First-principles data

SrAl2SnO6 (space group R-3, #148) by DFT-PBEsol => volume 13.3 Å³ per atom